DFT results

* CoPtSe₄ (space group No. 10): HSEsol calculated VBM–CBM gap 0.00 eV